Q: What does MVS give for the (10-10) surface of CrRu2 (P63/mmc) (14.2 Å film) (remark: doubtful)?
A: The vacuum work function is 4.13 eV.

Task: estimate the r²SCAN result for the (100) surface of monoclinic LaAgCu (C2/m, monoclinic) (8.1 Å film).
Answer: vacuum work function 2.59 eV

Q: What does r²SCAN give for the (10-10) surface of Mn2Rh3Sb (P-3m1) (11.3 Å film)?
A: The vacuum work function is 4.19 eV.

Q: What does HISS give for Na substituting for Ca in a sheet of CaFAt (1 in 8) (remark: doubtful)?
A: The vacuum work function is 6.43 eV.

Task: estimate the HSE result for the (100) surface of tetragonal Cu2InFeSe4 (I-42m, tetragonal) (14.1 Å film) (remark: doubtful: this k-mesh is coarse for a metal).
Answer: vacuum work function 5.44 eV

Task: estimate the r²SCAN result for the (11-20) surface of rhombohedral HfZr2MoC4 (R3m, rhombohedral) (4.8 Å film).
Answer: vacuum work function 3.66 eV

Q: What does HSE12s give for the (110) surface of Sr4Mg5La (P4/mmm) (8.6 Å film)?
A: The vacuum work function is 2.83 eV.

Q: What does HSEsol give for a thin film exposing the (11-20) face of La6Co2Pd (about 14 Å thick ({10-10} on the underlying hexagonal axes))?
A: The vacuum work function is 2.69 eV.

Task: estimate the r²SCAN result for a thin film exposing the (001) face of CoNi (about 8 Å thick ({10-11} on the underlying hexagonal axes), with Mn for the outermost Co).
Answer: vacuum work function 4.72 eV

Q: What does r²SCAN give for the (010) surface of Sc4BBrCl4 (C2/m) (5.3 Å film)?
A: The vacuum work function is 2.61 eV.

Task: estimate the TASK result for the (001) surface of BaSi2 (P4332) (11.7 Å film).
Answer: vacuum work function 2.62 eV

Q: What does HSE give for the (11-20) surface of hexagonal SrGa5 (P6/mmm, hexagonal) (4.6 Å film)?
A: The vacuum work function is 3.78 eV.

Q: What does BEEF-vdW give for the (010) surface of orthorhombic Nb11Mo (Cmmm, orthorhombic) (6.9 Å film)?
A: The vacuum work function is 4.77 eV.

Task: estimate the HSE result for the (11-20) surface of AgSn2Sb (R-3m) (6.3 Å film) (remark: doubtful: the cell's symmetry or starting geometry may have kept it from a lower structure).
Answer: vacuum work function 4.11 eV

Task: estimate the optB88-vdW result for the (10-10) surface of hexagonal HfOsAs (P-62m, hexagonal) (22.5 Å film).
Answer: vacuum work function 4.03 eV

Task: estimate the vdW-DF3-opt2 result for the (101) surface of tetragonal V4WIr5 (P4/mmm, tetragonal) (10.8 Å film).
Answer: vacuum work function 4.72 eV